{"compound": "GeMg2Se4", "space_group": "Fd-3m, no. 227", "system": "-0.75% biaxial strain in the (001) plane", "method": "LDA", "calculated E_gap [eV]": 0.00, "experiment": "unstrained GeMg2Se4 (orthorhombic, Pnma): band gap = 2.02 eV (single crystal)"}
{"compound": "NiRu", "space_group": "Pm-3m, no. 221", "method": "WC", "calculated E_gap [eV]": 0.00}
{"compound": "CoMn2Ni5", "space_group": "P3m1, no. 156", "method": "PBEsol", "calculated E_gap [eV]": 0.00}
{"compound": "CH6N3O4Re", "space_group": "P-1, no. 2", "system": "at 6 GPa", "method": "HSE06+D3(BJ)", "calculated E_gap [eV]": 4.35}
{"compound": "Rh2Si2Y", "space_group": "I4/mmm, no. 139", "method": "PBEsol+SOC", "calculated E_gap [eV]": 0.00}
{"compound": "BiCaFe2O6", "space_group": "R3, no. 146", "system": "spins alternating (0001) planes", "method": "HSE06", "calculated E_gap [eV]": 0.00}
{"compound": "AlN4ScY2", "space_group": "C2/m, no. 12", "system": "+2% uniaxial strain along [010]", "method": "optB86b-vdW", "calculated E_gap [eV]": 0.27}
{"compound": "NaSbSe2", "space_group": "R-3m, no. 166", "method": "HSE06", "calculated E_gap [eV]": 1.16, "experiment": "NaSbSe2 (Fm-3m): band gap = 1.3 eV (298 K, approximate)"}